Formula & System & Method & Remark & log10 of the prefactor of the reaction from the adsorbed state in s⁻¹ at 250 °C & log10 of the first-order rate constant for reaction of the adsorbed species, in s⁻¹, at 250 °C \\
\hline
methylated a-SiO$_{2}$ (SiOCH model) with 2.8 Si-CH$_{3}$ and 1.4 OH per nm² & reaction hexyne → C6H10(CH3)* (in which the surface's Si-C bond parts, with what it took from the surface in brackets; hexyne = 3-hexyne), supercell area 1.45 nm², p$_{gas}$ = 10 Pa & transition-state theory on r2SCAN+rVV10 & this method missed its lab check on sticking probabilities; one patch of a glass that a learned potential made; the slab may have a lower form; with estimated vibrations & 11.5 & -22.1 \\
clean (0001) facet of Ru & reaction Ru(chd)(CO)3 → C9H7O3Ru* + H* (by C-H scission; Ru(chd)(CO)3 = tricarbonyl(1,3-cyclohexadiene)ruthenium) at a full inhibitor layer of ethanol (bound by EtOH → C2H5O* + ½ H2; 5.7 per nm²), supercell area 1.57 nm², p$_{gas}$ = 10 Pa & transition-state theory on r2SCAN+rVV10 & not checked against measurements; an unconfirmed saddle; the inhibitors move aside, over an unknown barrier; with estimated vibrations & 10.2 & -5.1 \\
clean (110) facet of W & reaction [S]* + Mo(C6H6)2 → [S]Mo(C6H6)* + C6H6 at a full inhibitor layer of butanethiol (bound by BuSH → C4H9* + S* + ½ H2; 2.7 per nm²), supercell area 1.48 nm², p$_{gas}$ = 10 Pa & transition-state theory on r2SCAN+rVV10 & not checked against measurements; an unconfirmed saddle; with estimated vibrations & 11.9 & -9.3 \\